Simulation summary

Au2Zn2Al (Cmc21, No. 36), (100) facet, 8.7 Å thick film | DFT-r2SCAN | surface energy 1.12 J/m²
CoPt6Ni5 (Cmmm, No. 65), (010) facet, 11.4 Å thick film | DFT-PBEsol | surface energy 2.40 J/m²
MgPbS2 (R-3m, No. 166), (11-20) facet, 5.8 Å thick film | DFT (LDA) (remark: doubtful: it includes the strain energy of another functional's geometry) | surface energy 0.90 J/m²
TiAu4 (I4/m, No. 87), (100) facet, 9.7 Å thick film | r2SCAN+SOC (remark: doubtful: it includes the strain energy of another functional's geometry) | surface energy 1.73 J/m²
B5PAs2Sb2 (Imm2, No. 44), (010) facet, 6.9 Å thick film | vdW-DF2 (remark: doubtful: it includes the strain energy of another functional's geometry) | surface energy 0.97 J/m²
copper molybdate (CuMoO4) (Cmcm, No. 63), (100) facet, 8.4 Å thick film | r2SCAN+rVV10 | surface energy 1.79 J/m²
Ca2MnBiO6 (C2/m, No. 12), (010) facet, 5.6 Å thick film | DFT-HSE06 (remark: not the ground state; doubtful: it includes the strain energy of another functional's geometry) | surface energy 0.72 J/m²
Au3Cu (P63/mmc), (0001) surface, 11.7 Å film | EAM (force field) | surface energy 1.27 J/m²
Nb3W2Mo2 (R-3m), (10-11) surface, 11.5 Å film | DFT-HSE06 (remark: doubtful: it includes the strain energy of another functional's geometry) | surface energy 3.52 J/m²
CaCuSb (P63/mmc, No. 194), (11-20) facet, 6.6 Å thick film | DFT-HSE06 (remark: doubtful: it includes the strain energy of another functional's geometry) | surface energy 0.91 J/m²
Ba5Sr2Au2 (P-3m1, No. 164), (11-20) facet, 4.5 Å thick film | r2SCAN+D3(BJ)-ATM+SOC (remark: doubtful: it includes the strain energy of another functional's geometry) | surface energy 0.46 J/m²
Ga4AlP3As2 (R3m), (11-20) surface, 3.9 Å film | TM (remark: doubtful: it includes the strain energy of another functional's geometry) | surface energy 0.68 J/m²
MgCu2SiSe3Te (Cm, No. 8), (010) facet, 12.2 Å thick film | PBEsol+U (remark: doubtful: it includes the strain energy of another functional's geometry) | surface energy 0.55 J/m²
Ba4SSe3 (R-3m), (11-20) surface, 11.5 Å film | DFT-HSE06 | surface energy 0.65 J/m²
Zr2S3 (R-3, No. 148), (11-20) facet, 9.2 Å thick film | DFT-r2SCAN | surface energy 0.83 J/m²
Cu2SiS2Se (Imm2, No. 44), (010) facet, 22.0 Å thick film | PBEsol+D3(BJ) (remark: doubtful: it includes the strain energy of another functional's geometry) | surface energy 0.66 J/m²
UBN (Cmcm, No. 63), (100) facet, 7.1 Å thick film | PBEsol+SOC (remark: doubtful: it includes the strain energy of another functional's geometry) | surface energy 2.77 J/m²
Ni2AgSi (P4/mmm), (110) surface, 9.7 Å film | DFT-r2SCAN | surface energy 1.40 J/m²
CaScSe2 (R-3m, No. 166), (10-10) facet, 3.4 Å thick film | DFT-HSE06 (remark: doubtful: it includes the strain energy of another functional's geometry) | surface energy 0.87 J/m²
Pd6Au5Ag (P2/m, No. 10), (001) facet, 20.6 Å thick film | r2SCAN+SOC (remark: doubtful: it includes the strain energy of another functional's geometry) | surface energy 1.23 J/m²
InAl5 (P4/mmm, No. 123), (110) facet, 8.3 Å thick film | GAM | surface energy 1.37 J/m²
SrCa5Mg4 (P4/mmm), (110) surface, 8.4 Å film | SevenNet-l3i5 (machine-learned potential) | surface energy 0.34 J/m²
BaCu2Ga5 (Immm), (010) surface, 7.1 Å film | DFT-PBEsol | surface energy 1.03 J/m²
V2AuS4 (Imm2, No. 44), (110) facet, 15.3 Å thick film | DFT-PBEsol | surface energy 1.07 J/m²